- polar o-ZrO2 co-doped on the cation sublattice with Ba (3.12%) and Nb (6.25%), zero stress, single Zr29Nb2BaO64 SQS, single domain, axis 1 ∥ long axis, axis 3 ∥ P (fluorite reference): HSE06 (remark: not checked against measurements) piezoelectric strain coefficient d33 -2.1 pm/V, piezoelectric strain coefficient d31 -8.4 pm/V, piezoelectric strain coefficient d32 -2.4 pm/V, piezoelectric strain coefficient d15 -4.4 pm/V, piezoelectric strain coefficient d24 9.6 pm/V, effective thin-film piezoelectric constant d33,f, clamped in plane, along c -4.73 pm/V
- wurtzite-type BeO, stress-free, single domain: GGA-PBEsol (remark: not checked against measurements) piezoelectric strain coefficient d33 1.0 pm/V, piezoelectric strain coefficient d31 -0.6 pm/V, piezoelectric strain coefficient d15 -0.6 pm/V, effective thin-film piezoelectric constant d33,f, clamped in plane, along c 0.78 pm/V
- Ti-substituted Pca2₁ Hf0.5Zr0.5O2, 9.38% of cation sites, zero stress, single Zr15Hf14Ti3O64 SQS, single domain, axis 1 ∥ long axis, axis 3 ∥ P (fluorite reference): LDA (remark: not checked against measurements) piezoelectric strain coefficient d33 -3.7 pm/V, piezoelectric strain coefficient d31 -5.2 pm/V, piezoelectric strain coefficient d32 -2.5 pm/V, piezoelectric strain coefficient d15 -5.3 pm/V, piezoelectric strain coefficient d24 8.7 pm/V, effective thin-film piezoelectric constant d33,f, clamped in plane, along c -5.83 pm/V
- wurtzite AlN co-doped with Zn (4.17% of cation sites) and V (2.08% of cation sites), zero stress, single Al45Zn2VN48 SQS, monodomain state: r²SCAN (remark: the same calculation in r2SCAN+rVV10 missed its lab check) piezoelectric strain coefficient d33 5.1 pm/V, piezoelectric strain coefficient d31 -2.1 pm/V, piezoelectric strain coefficient d15 -2.4 pm/V, effective thin-film piezoelectric constant d33,f, clamped in plane, along c 3.94 pm/V
- wurtzite GaN with Mg on 4.17% of the cation sites and Si on 4.17% of the cation sites, stress-free, one quasi-random Ga44Mg2Si2N48 cell, single domain: r2SCAN+rVV10 (remark: this method missed its lab check) piezoelectric strain coefficient d33 2.8 pm/V, piezoelectric strain coefficient d31 -1.5 pm/V, piezoelectric strain coefficient d15 -3.3 pm/V, effective thin-film piezoelectric constant d33,f, clamped in plane, along c 2.06 pm/V
- dysprosium-doped ZrO2 in the polar Pca2_1 phase, Dy on 6.25% of cation sites with compensating V_O on 1.56% of O sites, zero stress, single Zr30Dy2O63 SQS, single domain, axis 1 ∥ long axis, axis 3 ∥ P (fluorite reference): r2SCAN+rVV10 (remark: not checked against measurements) piezoelectric strain coefficient d33 -2.7 pm/V, piezoelectric strain coefficient d31 -1.4 pm/V, piezoelectric strain coefficient d32 -3.5 pm/V, piezoelectric strain coefficient d15 -2.3 pm/V, piezoelectric strain coefficient d24 8.7 pm/V, effective thin-film piezoelectric constant d33,f, clamped in plane, along c -4.25 pm/V
- polar orthorhombic (Pca21) Hf0.5Zr0.5O2 with La on 12.5% of the cation sites, Ge on 6.25% of the cation sites and compensating vacancies on 3.12% of the O sites, stress-free, one quasi-random Hf13Zr13La4Ge2O62 cell, single domain, axis 1 the long one and 3 along the polarization as counted from fluorite: r2SCAN+rVV10 (remark: not checked against measurements) piezoelectric strain coefficient d33 -1.5 pm/V, piezoelectric strain coefficient d31 0.7 pm/V, piezoelectric strain coefficient d32 -0.8 pm/V, piezoelectric strain coefficient d15 8.4 pm/V, piezoelectric strain coefficient d24 23.6 pm/V, effective thin-film piezoelectric constant d33,f, clamped in plane, along c -1.60 pm/V
- terbium-doped HfO2 in the polar Pca2_1 phase, Tb on 12.5% of cation sites with compensating V_O on 3.12% of O sites, zero stress, single Hf28Tb4O62 SQS, single domain, axis 1 ∥ long axis, axis 3 ∥ P (fluorite reference): r2SCAN+rVV10 (remark: not checked against measurements) piezoelectric strain coefficient d33 -1.3 pm/V, piezoelectric strain coefficient d31 2.3 pm/V, piezoelectric strain coefficient d32 -3.3 pm/V, piezoelectric strain coefficient d15 4.7 pm/V, piezoelectric strain coefficient d24 8.3 pm/V, effective thin-film piezoelectric constant d33,f, clamped in plane, along c -1.77 pm/V
- magnesium-doped Hf0.5Zr0.5O2 in the polar Pca2_1 phase, Mg on 6.25% of cation sites with compensating V_O on 3.12% of O sites, zero stress, single Hf15Zr15Mg2O62 SQS, single domain, axis 1 ∥ long axis, axis 3 ∥ P (fluorite reference): r²SCAN (remark: not checked against measurements) piezoelectric strain coefficient d33 -0.6 pm/V, piezoelectric strain coefficient d31 -1.8 pm/V, piezoelectric strain coefficient d32 -2.2 pm/V, piezoelectric strain coefficient d15 -0.7 pm/V, piezoelectric strain coefficient d24 9.1 pm/V, effective thin-film piezoelectric constant d33,f, clamped in plane, along c -1.78 pm/V
- orthorhombic Pca2_1 Hf0.5Zr0.5O2 with Al and Y on 6.25% and 6.25% of the cation sites and compensating V_O on 3.12% of the O sites, zero stress, single Hf14Zr14Al2Y2O62 SQS, single domain, axis 1 ∥ long axis, axis 3 ∥ P (fluorite reference): GGA-PBEsol (remark: not checked against measurements; uncertain, as one strain is very soft) piezoelectric strain coefficient d33 -4.8 pm/V, piezoelectric strain coefficient d31 -0.7 pm/V, piezoelectric strain coefficient d32 -2.3 pm/V, piezoelectric strain coefficient d15 -6.7 pm/V, piezoelectric strain coefficient d24 21.2 pm/V
- beryllium-doped ZrO2 in the polar Pca2_1 phase, Be on 3.12% of cation sites with compensating V_O on 1.56% of O sites, zero stress, single Zr31BeO63 SQS, single domain, axis 1 ∥ long axis, axis 3 ∥ P (fluorite reference): r2SCAN+rVV10 (remark: not checked against measurements; uncertain, as one strain is very soft) piezoelectric strain coefficient d33 -4.6 pm/V, piezoelectric strain coefficient d31 -1.5 pm/V, piezoelectric strain coefficient d32 -3.8 pm/V, piezoelectric strain coefficient d15 -1.2 pm/V, piezoelectric strain coefficient d24 8.7 pm/V
- wurtzite GaN co-doped with Zn (6.25% of cation sites) and W (2.08% of cation sites), zero stress, single Ga44Zn3WN48 SQS, monodomain state: LDA (remark: the same calculation in r2SCAN+rVV10 missed its lab check) piezoelectric strain coefficient d33 3.0 pm/V, piezoelectric strain coefficient d31 -1.6 pm/V, piezoelectric strain coefficient d15 -3.3 pm/V, effective thin-film piezoelectric constant d33,f, clamped in plane, along c 2.18 pm/V
- polar orthorhombic (space group No. 29) Hf0.5Zr0.5O2 with Si on 3.12% of cation sites and uncompensated V_O on 1.56% of the O sublattice, zero stress, single Zr16Hf15SiO63 SQS, single domain, axis 1 ∥ long axis, axis 3 ∥ P (fluorite reference): r²SCAN (remark: not checked against measurements) piezoelectric strain coefficient d33 -1.1 pm/V, piezoelectric strain coefficient d31 -4.0 pm/V, piezoelectric strain coefficient d32 -2.7 pm/V, piezoelectric strain coefficient d15 -3.4 pm/V, piezoelectric strain coefficient d24 7.9 pm/V, effective thin-film piezoelectric constant d33,f, clamped in plane, along c -3.04 pm/V
- polar orthorhombic (Pca21) ZrO2 with N on 3.12% of the anion sites and F on 3.12% of the anion sites, stress-free, Zr32O60N2F2 cell, single domain, axis 1 the long one and 3 along the polarization as counted from fluorite: r²SCAN (remark: not checked against measurements) piezoelectric strain coefficient d33 -1.2 pm/V, piezoelectric strain coefficient d31 -3.6 pm/V, piezoelectric strain coefficient d32 -2.8 pm/V, piezoelectric strain coefficient d15 -3.7 pm/V, piezoelectric strain coefficient d24 8.0 pm/V, effective thin-film piezoelectric constant d33,f, clamped in plane, along c -3.06 pm/V
- Pca2_1 ZrO2:Nb with 12.5% Nb and 3.12% charge-compensating vacancies, both on the cation sublattice, zero stress, single Zr27Nb4O64 SQS, single domain, axis 1 ∥ long axis, axis 3 ∥ P (fluorite reference): r2SCAN+rVV10 (remark: not checked against measurements) piezoelectric strain coefficient d33 -4.2 pm/V, piezoelectric strain coefficient d31 -6.9 pm/V, piezoelectric strain coefficient d32 -5.5 pm/V, piezoelectric strain coefficient d15 -4.7 pm/V, piezoelectric strain coefficient d24 6.1 pm/V, effective thin-film piezoelectric constant d33,f, clamped in plane, along c -7.29 pm/V
- wurtzite Al0.67Sc0.33N with substitutional Zn (8.33% of cations) and substitutional O (8.33% of anions), zero stress, single Al28Sc16Zn4N44O4 SQS, monodomain state: r²SCAN (remark: the same calculation in r2SCAN+rVV10 missed its lab check) piezoelectric strain coefficient d33 28.6 pm/V, piezoelectric strain coefficient d31 -9.7 pm/V, piezoelectric strain coefficient d15 -2.1 pm/V, effective thin-film piezoelectric constant d33,f, clamped in plane, along c 15.53 pm/V
- Pca2₁ HfO2 with Ce on 12.5% of cation sites, the dopants filling neighbouring cation planes one after another along a, fully relaxed Hf28Ce4O64 supercell, single-domain, x_1 along the long axis and x_3 along P, with P referenced to fluorite: r2SCAN+rVV10 (remark: not checked against measurements) piezoelectric strain coefficient d33 -3.4 pm/V, piezoelectric strain coefficient d31 -2.2 pm/V, piezoelectric strain coefficient d32 -2.3 pm/V, piezoelectric strain coefficient d15 -2.1 pm/V, piezoelectric strain coefficient d24 6.9 pm/V, effective thin-film piezoelectric constant d33,f, clamped in plane, along c -4.88 pm/V
- wurtzite GaN with Ca on 12.5% of the cation sites and Ti on 12.5% of the cation sites, stress-free, one quasi-random Ga36Ca6Ti6N48 cell, single domain: HSE06 (remark: the same calculation in r2SCAN+rVV10 missed its lab check) piezoelectric strain coefficient d33 5.7 pm/V, piezoelectric strain coefficient d31 -2.3 pm/V, piezoelectric strain coefficient d15 -3.0 pm/V, effective thin-film piezoelectric constant d33,f, clamped in plane, along c 3.92 pm/V
- orthorhombic Pca2_1 ZrO2 with Y and Ge on 12.5% and 6.25% of the cation sites and compensating V_O on 3.12% of the O sites, zero stress, single Zr26Y4Ge2O62 SQS, single domain, axis 1 ∥ long axis, axis 3 ∥ P (fluorite reference): GGA-PBEsol (remark: not checked against measurements; functionals disagree widely) piezoelectric strain coefficient d33 -3.6 pm/V, effective thin-film piezoelectric constant d33,f, clamped in plane, along c -2.63 pm/V
- GaN (wurtzite), Zr content 18.8% of cation sites, compensating cation vacancies 6.25% of cation sites, zero stress, single Ga36Zr9N48 SQS, monodomain state: r2SCAN+rVV10 (remark: this method missed its lab check) piezoelectric strain coefficient d33 3.2 pm/V, piezoelectric strain coefficient d31 -1.3 pm/V, piezoelectric strain coefficient d15 -5.4 pm/V, effective thin-film piezoelectric constant d33,f, clamped in plane, along c 2.25 pm/V
- wurtzite GaN with Sc on 45.8% of the cation sites, stress-free, one quasi-random Ga26Sc22N48 cell, single domain: r2SCAN+rVV10 (remark: this method missed its lab check) piezoelectric strain coefficient d33 26.2 pm/V, piezoelectric strain coefficient d31 -9.5 pm/V, piezoelectric strain coefficient d15 -2.9 pm/V, effective thin-film piezoelectric constant d33,f, clamped in plane, along c 12.45 pm/V
- polar o-HfO2 co-doped with cation-site Gd (3.12%) and anion-site F (1.56%), zero stress, single Hf31GdO63F SQS, single domain, axis 1 ∥ long axis, axis 3 ∥ P (fluorite reference): LDA (remark: not checked against measurements) piezoelectric strain coefficient d33 -2.6 pm/V, piezoelectric strain coefficient d31 -1.4 pm/V, piezoelectric strain coefficient d32 -1.8 pm/V, piezoelectric strain coefficient d15 -1.6 pm/V, piezoelectric strain coefficient d24 7.5 pm/V, effective thin-film piezoelectric constant d33,f, clamped in plane, along c -3.70 pm/V
- dysprosium-doped Hf0.5Zr0.5O2 in the polar Pca2_1 phase, Dy on 18.8% of cation sites with compensating V_O on 4.69% of O sites, zero stress, single Hf13Zr13Dy6O61 SQS, single domain, axis 1 ∥ long axis, axis 3 ∥ P (fluorite reference): HSE06 (remark: not checked against measurements; the polar phase is strongly distorted; a more distorted form of the stress-free polar phase is lower; uncertain, as one strain is very soft; functionals disagree widely) piezoelectric strain coefficient d33 -0.3 pm/V
- beryllium-doped Hf0.5Zr0.5O2 in the polar Pca2_1 phase, Be on 9.38% of cation sites with compensating V_O on 4.69% of O sites, zero stress, single Zr15Hf14Be3O61 SQS, single domain, axis 1 ∥ long axis, axis 3 ∥ P (fluorite reference): LDA (remark: not checked against measurements) piezoelectric strain coefficient d33 -1.5 pm/V, piezoelectric strain coefficient d31 -0.6 pm/V, piezoelectric strain coefficient d32 -1.7 pm/V, piezoelectric strain coefficient d15 0.1 pm/V, piezoelectric strain coefficient d24 7.1 pm/V, effective thin-film piezoelectric constant d33,f, clamped in plane, along c -2.34 pm/V
- polar o-ZrO2 with 12.5% of the cations replaced by Al, placed by filling adjacent cation planes normal to its b axis in turn, and 3.12% of the O sites vacant for compensation, fully relaxed Zr28Al4O62 supercell, single-domain, x_1 along the long axis and x_3 along P, with P referenced to fluorite: GGA-PBEsol (remark: not checked against measurements; the polar phase is strongly distorted) piezoelectric strain coefficient d33 -2.3 pm/V, piezoelectric strain coefficient d31 3.1 pm/V, piezoelectric strain coefficient d32 -2.0 pm/V, piezoelectric strain coefficient d15 -1.0 pm/V, piezoelectric strain coefficient d24 25.1 pm/V, effective thin-film piezoelectric constant d33,f, clamped in plane, along c -2.15 pm/V
- Pca21-phase ZrO2 with yttrium on 6.25% of its cation sites, 1.56% of its O sites vacant to compensate and a further 1.56% vacant without compensation, zero stress, single Zr30Y2O62 SQS, single domain, axis 1 ∥ long axis, axis 3 ∥ P (fluorite reference): HSE06 (remark: not checked against measurements) piezoelectric strain coefficient d33 -1.8 pm/V, piezoelectric strain coefficient d31 -2.1 pm/V, piezoelectric strain coefficient d32 -2.3 pm/V, piezoelectric strain coefficient d15 -2.5 pm/V, piezoelectric strain coefficient d24 8.3 pm/V, effective thin-film piezoelectric constant d33,f, clamped in plane, along c -3.17 pm/V
- w-Al0.83Sc0.17N with mutually compensating cation and nitrogen vacancies (4.17% and 4.17% of the respective sublattices), zero stress, single Al38Sc8N46 SQS, monodomain state: r2SCAN+rVV10 piezoelectric strain coefficient d33 16.1 pm/V, piezoelectric strain coefficient d31 -5.8 pm/V, piezoelectric strain coefficient d15 -2.8 pm/V, effective thin-film piezoelectric constant d33,f, clamped in plane, along c 10.13 pm/V
- wurtzite Al0.75Sc0.25N co-doped with Ca (4.17% of cation sites) and Si (4.17% of cation sites), zero stress, single Al32Sc12Si2Ca2N48 SQS, monodomain state: HSE06 (remark: the same calculation in r2SCAN+rVV10 missed its lab check) piezoelectric strain coefficient d33 14.7 pm/V, piezoelectric strain coefficient d31 -5.5 pm/V, piezoelectric strain coefficient d15 -3.0 pm/V, effective thin-film piezoelectric constant d33,f, clamped in plane, along c 8.97 pm/V
- orthorhombic Pca2_1 HfO2 with La and Ce on 6.25% and 3.12% of the cation sites and compensating V_O on 1.56% of the O sites, zero stress, single Hf29La2CeO63 SQS, single domain, axis 1 ∥ long axis, axis 3 ∥ P (fluorite reference): r²SCAN (remark: not checked against measurements) piezoelectric strain coefficient d33 -2.1 pm/V, piezoelectric strain coefficient d31 -3.7 pm/V, piezoelectric strain coefficient d32 -1.8 pm/V, piezoelectric strain coefficient d15 -4.1 pm/V, piezoelectric strain coefficient d24 6.7 pm/V, effective thin-film piezoelectric constant d33,f, clamped in plane, along c -3.77 pm/V
- Gd-substituted wurtzite Ga0.75Sc0.25N (4.17% cation-site substitution), zero stress, single Ga34Sc12Gd2N48 SQS, monodomain state: r2SCAN+rVV10 (remark: this method missed its lab check) piezoelectric strain coefficient d33 11.0 pm/V, piezoelectric strain coefficient d31 -4.4 pm/V, piezoelectric strain coefficient d15 -3.8 pm/V, effective thin-film piezoelectric constant d33,f, clamped in plane, along c 6.76 pm/V
- Al0.75Sc0.25N (wurtzite), Ge content 6.25% of cation sites, compensating cation vacancies 2.08% of cation sites, zero stress, single Al32Sc12Ge3N48 SQS, monodomain state: HSE06 (remark: the same calculation in r2SCAN+rVV10 missed its lab check) piezoelectric strain coefficient d33 13.4 pm/V, piezoelectric strain coefficient d31 -4.6 pm/V, piezoelectric strain coefficient d15 -2.8 pm/V, effective thin-film piezoelectric constant d33,f, clamped in plane, along c 8.97 pm/V
- gadolinium-doped ZrO2 in the polar Pca2_1 phase, Gd on 18.8% of cation sites with compensating V_O on 4.69% of O sites, zero stress, single Zr26Gd6O61 SQS, single domain, axis 1 ∥ long axis, axis 3 ∥ P (fluorite reference): HSE06 (remark: not checked against measurements; the polar phase is strongly distorted; a more distorted form of the stress-free polar phase is lower; linear only in small strains; functionals disagree widely) piezoelectric strain coefficient d33 -0.2 pm/V, effective thin-film piezoelectric constant d33,f, clamped in plane, along c -0.49 pm/V